1. Li₂CeN₂ (P3̄m1): DFT-HSE06 calculated band gap 2.71 eV
2. CdRh₂Se₄ (Fd3̄m): DFT-HSE06 calculated lowest direct bandgap 1.51 eV
3. MgAu₉ (P2/m): DFT-r2SCAN enthalpy of formation -0.13 eV per atom
4. 1201-type TlSr₂CuO₅: DFT-r2SCAN net magnetization 0.01 μ_B/atom
5. Ba₂CoNbO₆ (I4/mmm): DFT-r2SCAN maximum on-site magnetic moment 2.89 Bohr magnetons, μ_0M_s 0.00 T, energy by which FM order is favored over the best competing order -32 meV per magnetic atom
6. BaSrPdAg (F4̄3m): r2SCAN+rVV10 mass per unit volume 6.37 g cm⁻³, energy relative to the most stable decomposition products 67 meV atom⁻¹, cohesive energy of the solid 3.29 eV per atom, D(EF) 0.55 per eV per atom
7. Sc₂HCl (P3m1): BEEF-vdW mass per unit volume 3.12 g cm⁻³, D(EF) 0.34 per eV per atom
8. Si, doped with 10^20.25 cm⁻³ B, grown at 900 °C: VASP (PBEsol) (remark: an upper limit) log₁₀ of the charge carried by compensating defects in e per cm³ 12
9. NaTl₂PO₄ (P2₁/m): DFT-r2SCAN mean atomic volume 16.3 Å^3/atom
10. ThNiSi₃ (I4mm): DFT-r2SCAN mean atomic volume 16.4 Å^3/atom
11. B₄AsP₃ (I4̄2m), (102) face: DFT-r2SCAN ionization potential 5.65 eV
12. BaSr₂SiO₅ (I4/mcm): DFT-r2SCAN mass per unit volume 5.22 g cm⁻³, energy relative to the most stable decomposition products 5 meV atom⁻¹, cohesive energy of the solid 5.94 eV per atom
13. Pt₂BeZn (Fm3̄m), (100) face: DFT-PBE γ_surf 1.30 J m⁻²
14. GaP on Si7Ge at +2.49% strain, cation first, with Al–Si pairs: our DFT code (r2SCAN) (remark: positive if it keeps its carrier in the second material) offset between the valence band maxima 1.17 eV, conduction band offset (CBO) -0.145 eV
15. ThIr3Sn2 (P6/mmm), (0001) surface: r2SCAN+rVV10 γ_surf 0.99 J m⁻²
16. BaGa₂GeSe₆ (P1): r2SCAN+rVV10 mean atomic volume 26.5 Å^3/atom
17. Li-doped CuI (10^16.5 cm⁻³) grown at 350 °C with an anion share of 0.81: VASP (PBEsol with hybrid band edges) log10 p (cm^-3) 19.22, acceptor energy level 0.150 eV, log₁₀ of the charge carried by compensating defects in e per cm³ 18.06, log₁₀ solid solubility (cm⁻³) 21.44, supersaturation (μ − μ_sat) -0.610 eV
18. GaSb with 40% AlSb, doped with 10^18.9 cm⁻³ Zn, grown at 520 °C with anion share 0.5 and 10^−3 bar of hydrogen, annealed at 350 °C: VASP (PBEsol) (remark: in holes, at the solubility limit) log₁₀(doping limit/cm⁻³) 20.44
19. lithium-doped CdTe containing 25 mol% ZnTe, with a dopant concentration of 10^20.6 cm⁻³, grown at 1000 °C and anion share 1: HSE (33% exact exchange) with PBEsol spin-orbit shift acceptor energy level 0.0485 eV
20. Ni₅GeTe₂ (I4/mmm): r2SCAN+rVV10 (remark: the magnetic order is undecided) maximum on-site magnetic moment 0.17 Bohr magnetons, μ_0M_s 0.00 T, modulus of the electron spin polarization P(EF) 0.0 %, energy by which FM order is favored over the best competing order -1 meV per magnetic atom
21. GaP, doped with 10^18.3 cm⁻³ Mg, grown at 1000 °C with anion share 0.94: our DFT code (r2SCAN) log10 p (cm^-3) 18.20, acceptor energy level 0.0392 eV, supersaturation (μ − μ_sat) -0.0662 eV
22. KSiBO₄ (P31c), gap: HSE06, wavelength: 193, thickness: 500: HSE06, changed by as much as spin-orbit coupling changes PBE's calculated band gap with SOC 7.30 eV
23. ThCoSn (Pnma), (210) face: RPBE (remark: on (210), nearest to Co) RPBE dissociative adsorption energy of N₂ (adjacent fragments) -0.87 eV
24. ThSnI₆ (P3̄1c): r2SCAN+rVV10 mass per unit volume 5.15 g cm⁻³, energy relative to the most stable decomposition products 1 meV atom⁻¹, cohesive energy of the solid 3.39 eV per atom
25. Nb₃Co₄As₄ (Cmm2): DFT-r2SCAN enthalpy of formation -0.42 eV per atom
26. TiN-gated HfO₂/SiO₂ (1.8 nm/0.75 nm) dielectric stack with 1 Al plus 1 Y on cap-plane sites: PBEsol interface lineup with HSE06 oxide band edges EWF 4.03 eV
27. AgCuI2 (P4/nmm): r2SCAN+D4 mean atomic volume 29.0 Å^3/atom
28. BaAg2As2 (I4/mmm): DFT-PBE enthalpy of formation -0.50 eV per atom
29. HgVO₃ (P1̄): r2SCAN+rVV10 enthalpy of formation -1.91 eV per atom
30. Be-doped BP (10^19.1 cm⁻³) grown at 1100 °C with an anion share of 0.45: VASP (PBEsol with hybrid band edges) log10 p (cm^-3) 18.91, log₁₀ of the charge carried by compensating defects in e per cm³ 14.95, supersaturation (μ − μ_sat) 0.0785 eV
31. Tl2SrXeS2 (R-3m): r2SCAN+rVV10 net magnetization 0.00 μ_B/atom
32. Au electrode on GaP(110) with a spacer of ZnS 2 planes thick: our DFT code (r2SCAN) Schottky barrier height for electrons 1.64 eV